Computed values

intermetallic HoPtSn (P6̄2m, hexagonal) was studied in r2SCAN, where its spectral position of the reflectivity minimum equals 460 nm and its reflectivity at the dip equals 40 %.

Within r2SCAN, As1 Au1 Sb1 (P2₁3, cubic) is found to have a spectral position of the reflectivity minimum of 510 nm and a reflectivity at the dip of 57 %.

Within r2SCAN+rVV10, La10 Sb3 Te3 (P6̄2m, hexagonal) is found to have a spectral position of the reflectivity minimum of 540 nm and a reflectivity at the dip of 27 %.

intermetallic LaAgZnAl₂ (I4̄m2, tetragonal) was studied in r2SCAN, where its spectral position of the reflectivity minimum equals 660 nm and its reflectivity at the dip equals 48 %.

Within r2SCAN+U, VMo2O6 (P42/mnm) is found to have a spectral position of the reflectivity minimum of 550 nm and a reflectivity at the dip of 12 %.

V₄AuZnC₂ (vanadium gold zinc carbide) (P6̄m2, hexagonal) was studied in r2SCAN, where its spectral position of the reflectivity minimum equals 700 nm and its reflectivity at the dip equals 54 %.

Within r2SCAN, intermetallic Sr₃Zn₄Ga₄ (Immm, orthorhombic) is found to have a spectral position of the reflectivity minimum of 430 nm and a reflectivity at the dip of 43 %.

intermetallic MgHfIrGa (F4̄3m, cubic) was studied in r2SCAN, where its spectral position of the reflectivity minimum equals 400 nm and its reflectivity at the dip equals 41 %.

Y₂MgInN (yttrium magnesium indium nitride) (P4/mmm, tetragonal) was studied in r2SCAN, where its spectral position of the reflectivity minimum equals 600 nm and its reflectivity at the dip equals 41 %.

ScTaRuRh (F-43m) was studied in r2SCAN, where its spectral position of the reflectivity minimum equals 480 nm and its reflectivity at the dip equals 43 %.

ScIrAl (Pnma) was studied in r2SCAN, where its spectral position of the reflectivity minimum equals 580 nm and its reflectivity at the dip equals 49 %.

Within r2SCAN, Ba₂AuGa₄Ge₃ (barium gold gallium germanide) (P4̄m2, tetragonal) is found to have a spectral position of the reflectivity minimum of 530 nm and a reflectivity at the dip of 54 %.

intermetallic V₂MnFe (P4/mmm, tetragonal) was studied in r2SCAN, where its spectral position of the reflectivity minimum equals 630 nm and its reflectivity at the dip equals 47 %.

MgZrCoRh (P4mm) was studied in r2SCAN, where its spectral position of the reflectivity minimum equals 410 nm and its reflectivity at the dip equals 43 %.

CaHf₂Zr₃N₆ (calcium hafnium zirconium nitride) (C2/m, monoclinic) was studied in r2SCAN, where its spectral position of the reflectivity minimum equals 440 nm and its reflectivity at the dip equals 6 %.

Lu₂BiO₂ (lutetium bismuth oxide) (I4/mmm, tetragonal) was studied in r2SCAN, where its spectral position of the reflectivity minimum equals 500 nm and its reflectivity at the dip equals 9 %.

Within r2SCAN, intermetallic Nd₂Rh₂In (P4/mbm, tetragonal) is found to have a spectral position of the reflectivity minimum of 440 nm and a reflectivity at the dip of 52 %.

Within r2SCAN, intermetallic VCrMn₂ (P4/mmm, tetragonal) is found to have a spectral position of the reflectivity minimum of 420 nm and a reflectivity at the dip of 45 %.

intermetallic ZrPtAl (P6̄2m, hexagonal) was studied in r2SCAN, where its spectral position of the reflectivity minimum equals 550 nm and its reflectivity at the dip equals 52 %.

Within r2SCAN+rVV10, CuSbSe2 (R3m) is found to have a spectral position of the reflectivity minimum of 480 nm and a reflectivity at the dip of 41 %.

Within r2SCAN, Sc3ZrSn2N2 (P3m1) is found to have a spectral position of the reflectivity minimum of 700 nm and a reflectivity at the dip of 48 %.

Within r2SCAN, intermetallic LaNiIr (P6̄m2, hexagonal) is found to have a spectral position of the reflectivity minimum of 550 nm and a reflectivity at the dip of 55 %.

Within r2SCAN, BaCa₂Zn₂Si₂ (barium calcium zinc silicide) (R3̄m, rhombohedral) is found to have a spectral position of the reflectivity minimum of 730 nm and a reflectivity at the dip of 34 %.

LuNi₇O₁₂ (lutetium nickel oxide) (Im3̄, cubic) was studied in r2SCAN+U, where its spectral position of the reflectivity minimum equals 500 nm and its reflectivity at the dip equals 23 %.